P63mc ZnO containing 1.2×10²¹ cm⁻³ of Cd_Zn substitutional defects (2.78% of Zn sites), neutral dopants on a regular lattice, r2SCAN cell of the dopant-free crystal, SOC off | HSE06 on r²SCAN geometries (remark: not checked against measurements) | VBM shift upon doping, with host-core alignment: 0.022 eV | band-unfolding weight of the VBM state: 97 % | Cd contribution to the valence band maximum: 1.0 % | ΔE_CBM (doped minus undoped, host cores aligned): -0.036 eV | conduction-band-edge spectral weight after doping: 100 % | Cd-projected weight of the conduction-band edge: 3.3 %
amorphous In-Ga-Zn-O (In:Ga:Zn = 5:1:3), Zn atom (neighbours O at 2.02, 2.03, 2.10, 2.16 and 2.42 Å; H at 1.74 Å; nearest metal Zn at 2.98 Å; 1.74 Å from the defect) at interstitial H (charge 0; as H on metal; nearest metals Zn at 1.7 Å, In at 2.7 Å, In at 2.9 Å, Zn at 2.9 Å and In at 3.5 Å) | HSE06 on r²SCAN geometries (remark: a learned potential made the glass; the structure isn't a minimum in HSE06; this form is never the stable one in HSE06) | integrated s spin density within the atom's PAW sphere: 0.002 electrons | p-orbital spin population in the atom's PAW sphere: 0.019 electrons | d-orbital spin population in the atom's PAW sphere: 0.058 electrons
amorphous In-Ga-Zn-O (In:Ga:Zn = 4:2:3), O atom (bonded to 2 In and 1 Ga; 3.27 Å from the defect) at interstitial H (charge -1; as H on metal; nearest metals Ga at 1.6 Å, Zn at 2.0 Å, In at 2.7 Å, Zn at 3.0 Å and Zn at 3.3 Å) | DFT (r2SCAN) (remark: not checked against measurements; a learned potential made the glass; usually not the lowest form at this charge; without the cell's charged background, about 0.2 eV higher per unit of positive charge; with the core hole its sign may differ) | initial-state O 1s core-level binding energy shift relative to the O average in the defect-free film: -0.15 eV | O 1s binding energy shift in the initial-state approximation, relative to the same atom without the defect: -0.06 eV
gas-phase reaction BiH2(NHtBu) → BiH + tBuNH2 | ωB97M(2)//PBE0-D3(BJ) (remark: not checked against measurements; the products need a change of spin) | enthalpy of activation at 298 K (one step): 141.3 kJ/mol
amorphous In-Ga oxide (In:Ga = 3:1), O atom (neighbours In at 2.04 Å (which has 5 O), In at 2.11 Å (6 O), In at 2.12 Å (6 O); 2.55 Å from the defect) at an O vacancy holding one H (charge -1; as H on metal; the missing O was bonded to 1 In and 2 Ga; nearest metals Ga at 1.7 Å, Ga at 1.9 Å, In at 2.0 Å, In at 3.2 Å and Ga at 3.2 Å) | HSE06 ΔSCF on r²SCAN geometries (remark: not checked against measurements; a learned potential made the glass; it may ionize in a larger cell; metals trap two of the electrons, and in HSE06 such forms are almost never as stable as charge +1; without the cell's charged background, about 0.2 eV higher per unit of positive charge) | O 1s core-level shift (CLS) from the mean O binding energy in the pristine film: -0.29 eV
solid Ti(C13H14)(OMe)(Me) (C13H14 has SMILES CC(C)(c1ccc[cH-]1)c1ccc[cH-]1), hypothetical molecular crystal, P21/c, primitive cell containing 4 f.u., structure prototype: the Zr analog | r²SCAN+rVV10//rev-vdW-DF2 (remark: the same calculation in rev-vdW-DF2 missed its lab check on differences between like compounds) | static energy of sublimation ΔE_sub, phonons and molecular vibrations excluded: 118.1 kJ/mol | enthalpy of sublimation at 298 K, estimated as the static sublimation energy minus 2RT: 113.1 kJ/mol
the gas-phase dissociative electron attachment e⁻ + SO2H2 → HSO2 + H⁻ | PBE0-D3(BJ)//ωB97X-D3(BJ) (remark: not checked against measurements) | reaction threshold energy from thermochemistry at 0 K: 2.25 eV
ordered Hf0.5Zr0.5O2 (Pc), hafnium–oxygen divacancy, polar orthorhombic phase, Hf and Zr in alternate (001) planes, charge -3, spin 1/2, on the O site with 2 Hf and 1 Zr at a mean 2.11 Å, about C1 symmetry, nucleus: Hf with 7 O at 2.04 to 2.24 Å, 3.4 Å from the atom with the most spin | r²SCAN on HSE06 geometries | Voronoi spin population of the atom: 0.005 electrons
tetragonal Hf0.5Zr0.5O2 in P42/nmc with non-compensating O vacancies at 1.56% of the O sites, epitaxial constraint: polar phase (001), biaxial strain 0%, orientation of lowest energy for this phase, 1 SQS, Hf16Zr16O63 | DFT (r2SCAN) (remark: not checked against measurements) | shortest pseudocubic lattice parameter: 5.052 Å | middle pseudocubic lattice parameter: 5.071 Å | longest pseudocubic lattice parameter: 5.264 Å
wurtzite GaN (P6_3mc), Na on the Ga site, spin-polarized, total moment 1 μB at charge state -1 and 0 μB at charge state -2 | DFT (r2SCAN) (remark: such values missed their lab check) | emission FWHM at 0 K for electron capture in charge state -1: 0.38 eV | full width at half maximum of the emission band at 0 K for hole capture at charge -2: 0.28 eV
o-ZrO2:Ce (Pca2₁, 12.5% of cations) with the dopants filling successive neighbouring cation planes stacked along [010], fully relaxed (zero stress), Zr28Ce4O64 supercell, single ferroelectric domain, Voigt axes 1 ∥ long lattice vector and 3 ∥ P counted from fluorite | DFT (r2SCAN) (remark: not checked against measurements) | elastic constant C44: 77 GPa | elastic constant C55: 72 GPa | elastic constant C66: 103 GPa
clean Pt(111) surface, reaction MoO2Cl2 → MoO2Cl* + Cl* at a full inhibitor layer of ethanol (bound by EtOH → C2H5O* + ½ H2; 4.2 per nm²), 1.67 nm² surface unit cell, gas-phase pressure of 10 Pa | transition-state theory on r²SCAN+rVV10 (remark: not checked against measurements; from a constrained structure, not a true saddle; the inhibitors move aside, over an unknown barrier; the reference layer relaxed to a lower form; the top may be a constrained point on the way into the layer; with estimated vibrations) | log10 of the attempt frequency for reaction from the adsorbed state in s⁻¹ at 400 °C: 13.6 | log10 of the rate constant from the adsorbed state in s⁻¹ at 400 °C: 8.9
CO on the fully Si–OH terminated 4H-SiC(0001) surface, coverage 1.02 × 10¹⁴ cm⁻², molecular state | r²SCAN+rVV10 (remark: an idealized termination) | shortest nonbonded C···H distance between adsorbate C and surface H: 2.51 Å | largest C-O bond length change, adsorbed minus free molecule: 0.000 Å
free-standing (101)-cut membrane of rutile-structured TiO2 (P42/mnm) comprising 6 cationic layers, 2×1 cell, with 2 × (O replaced by 2 F) on each face per 50 Å² cell | one-shot HSE06 on r²SCAN+rVV10 orbitals and geometries (remark: not checked against measurements) | specific surface energy (mean of both faces, relative to the crystal and free HF and H2O at 0 K): -0.1 J m-2 | reaction energy relative to the bare film per O replaced by 2 F, consuming HF and releasing H2O (negative if favorable): -1.878 eV | ionisation potential shift relative to the clean slab (measured from the bulk valence band maximum, averaged over the two faces): 1.29 eV
one Nb atom on suspended graphene with a tetravacancy of one C and its three nearest neighbours, mono-H-terminated at all 6 rim atoms | RPBE on r²SCAN+rVV10 geometries (remark: not checked against measurements; leaving the opening costs more; a lower state that displaces an atom of the sheet isn't counted) | barrier to cross the sheet from its most stable binding site: 0.31 eV
the gas-phase ion-pair formation e⁻ + BH2(OSiMe3) → BH2⁺ + OSiMe3⁻ + e⁻ | ωB97M-V//ωB97X-D3(BJ) (remark: not checked against measurements) | reaction threshold energy from thermochemistry at 0 K: 11.84 eV
amorphous Al2O3 with 7.2 OH per nm², C atom (bonded to 3 H and C) of intact adsorbed MeCHO, coverage 0.90 per nm² | r²SCAN ΔSCF on r²SCAN+rVV10 geometries (remark: one small patch, and a learned potential made the glass; the surface is metastable, as it has a lower form; at best metastable, as a reacted form is lower; less sure, as electrons probably drifted into a level that the hole pulls down) | EB(C 1s) (adsorbate-free surface E_vac = 0, calibrated to one experimental line): 291.55 eV
Al/Ta co-substituted rutile TiO2 (1 Al and 1 Ta per 8 f.u., each replacing one Ti), pseudomorphic (101) film on IrO2, lowest-energy arrangement identified, space group P1, parent rutile axes, single-domain constant-strain response at 0 K | r²SCAN+rVV10 with PBEsol's Born charges and ε∞ (remark: this method missed its lab check; for one orientation of the dopants; undoped rutile TiO2 comes out much too soft) | mean zero-frequency dielectric permittivity ε(0): 105 | total (electronic + ionic) out-of-plane dielectric constant: 106 | static relative permittivity along the a axis: 126 | static dielectric tensor component εbb: 99.7 | c-axis static dielectric constant: 87.6
bare W(110), reaction Mo(C6H6)2 → C12H11Mo* + H* (by C-H scission) at a full inhibitor layer of acetic acid (bound by AcOH → C2H3O2* + ½ H2; 7.4 per nm²), 1.48 nm² cell, gas at 10 Pa | transition-state theory on r²SCAN+rVV10 (remark: not checked against measurements; from a constrained structure, not a true saddle; the inhibitors move aside, over an unknown barrier; with estimated vibrations) | log10 of the attempt frequency for reaction from the adsorbed state in s⁻¹ at 250 °C: 11.9 | log10 of the rate constant from the adsorbed state in s⁻¹ at 250 °C: -50.7
TiOI → TiO + I (gas phase) | r²SCAN-D4//ωB97X-D3(BJ) (remark: not checked against measurements) | bond dissociation energy at 0 K: 3.21 eV
bare Cu(111) surface versus the β-Si3N4(0001) surface with 6.0 OH per nm² and 6.0 NH per nm², initial uptake of HfI4 with no inhibitor, 10 Pa precursor partial pressure | transition-state theory on r²SCAN+rVV10 (no better than guessing on published processes) (remark: this method missed its lab check on sticking probabilities; first steps on ideal surfaces, not a film's selectivity; the limits are for a further step that takes 1 s or no time; the slab has a lower form; this approach missed its lab check on selectivity; uptake on Cu(111) may be too high; uptake on hydroxylated Si3N4 may be too low) | lower bound on log₁₀(r_Cu(111)/r_Si3N4) for hydroxylated Si3N4 at 150 °C: 0.0 | log₁₀ of uptake rate on Cu(111) over hydroxylated Si3N4 (upper limit, 150 °C): 5.7
amorphous In-Ga-Zn-O (In:Ga:Zn = 3:1:1), In atom (bonded to 6 O; 2.83 Å from the defect) at interstitial H (charge +1; as a hydroxyl; nearest metals In at 2.6 Å, In at 2.7 Å, In at 2.8 Å, Ga at 2.8 Å and In at 3.0 Å) | DFT (r2SCAN) (remark: not checked against measurements; a learned potential made the glass; without the cell's charged background, about 0.2 eV higher per unit of positive charge; with the core hole its sign may differ) | initial-state In 1s core-level binding energy shift relative to the In average in the defect-free film: 0.38 eV | In 1s binding energy shift in the initial-state approximation, relative to the same atom without the defect: 0.35 eV
the gas-phase ion-pair formation e⁻ + WO2(OMe)2 → WO2(OMe)⁻ + OCH3⁺ (rearranged) + e⁻ | PBE0-D3(BJ)//ωB97X-D3(BJ) (remark: not checked against measurements) | reaction threshold energy from thermochemistry at 0 K: 9.93 eV
Si(100)-(2×1):H with one H per dimer atom, etch step (*O)2(*SiH)SiF + HF(g) → (*O)(*SiH)SiF2 + *OH (HF breaking the Si-O back bond; O inserted in two of its back bonds), 1.18 nm² surface cell | transition-state theory on HSE06-D3(BJ)//r²SCAN+rVV10 with a ωB97M-V cluster correction (remark: r2SCAN+rVV10 missed its lab check on barriers) | log₁₀ of the barrier-crossing rate (s⁻¹ per free site) from the gas phase at 25 °C and 1 Torr: -7.5 | log₁₀ of the barrier-crossing rate (s⁻¹ per free site) from the gas phase at 250 °C and 1 Torr: -3.2 | log₁₀ of the barrier-crossing rate (s⁻¹ per free site) from the gas phase at 600 °C and 1 Torr: -0.9 | log10 of the elementary-step rate constant in s⁻¹ from the adsorbed state at T = 25 °C: -3.0 | log10 of the elementary-step rate constant in s⁻¹ from the adsorbed state at T = 250 °C: 3.4 | log10 of the elementary-step rate constant in s⁻¹ from the adsorbed state at T = 600 °C: 6.7
α-quartz SiO2 (P3221), Al on Si's site next to interstitial F, charge -1, spin 1/2, about C1 symmetry, nucleus: Si with 4 O at 1.63 to 1.70 Å and 1 F at 1.75 Å, 1.7 Å from the atom with the most spin | DD-PBE0 on HSE06 geometries (remark: the isotropic part lacks core polarization) | A_iso(²⁹Si): 33.2 MHz | b(²⁹Si) (A∥ = a + 2b): -1.29 MHz
Hf(OtBu)4 adsorbed on β-Si3N4(0001) with 6.0 F and 6.0 NH per nm², coverage 0.67 × 10¹⁴ cm⁻², molecular state | r²SCAN+rVV10 (remark: not checked against measurements) | binding energy to the surface (negative if bound): -0.84 eV
bare rutile SnO2(110), ordered monolayer of the thiol C18H38S (R-SH → RS* + H*, R = octadecyl, H* on a surface anion), 4.66 molecules per nm², 2 per cell | BEEF-vdW on rev-vdW-DF2 geometries (remark: not checked against measurements; sensitive to the slab's thickness; the slab's gap closes, so charge may pass between its sides) | monolayer formation energy per molecule from the uncoated substrate and the vapor (negative values favorable): -1.82 eV
CH3NCH2* → CH2NCH2* + H* on Hf/N-terminated HfN(100) | optB88-vdW//rev-vdW-DF2 (remark: the same calculation in rev-vdW-DF2 missed its lab check; the program warned about an electronic state) | activation energy from the adsorbed reactant: 0.54 eV | transition-state energy relative to the gas-phase reactant: -1.61 eV
shorted FeCAP made of (001)-oriented Pca21 Hf0.5Zr0.5O2 and W(110) electrodes, t = 8 cation layers, ordered alloy, εxx = εyy = +2%, bcc W strained to film, monodomain, abrupt interfaces, P = 0 for cubic fluorite | PBEsol on r²SCAN+rVV10 geometries (remark: not checked against measurements) | electric field in the film perpendicular to the interfaces (positive in the polarisation direction): 1.8 MV/cm
layered h-AlN (constrained flat) with 6.25 cat.% Be and charge-compensating nitrogen vacancies (2.08% of N sites), zero stress, one Al45Be3N47 special quasirandom structure (SQS) | r²SCAN+rVV10 (remark: the same calculation in HSE06 missed its lab check) | calculated E_gap (counting any defect levels): 1.8 eV
the gas-phase dissociative electron attachment e⁻ + Ga(OH)3 → Ga(OH)2 + OH⁻ | CCSD(T)//ωB97X-D3(BJ) (remark: not checked against measurements) | reaction threshold energy from thermochemistry at 0 K: 2.68 eV
the second intermediate in the aqueous cleavage of the Si-O bond of Si(OSiH3)F2-OSiH3 (a cluster model of SiO2) by HF, 2 further explicit waters, etchant at 1 mol/L, associative path; at this point: adduct | B3LYP-D4/C-PCM | length of the Si–O bond to the leaving group: 1.853 Å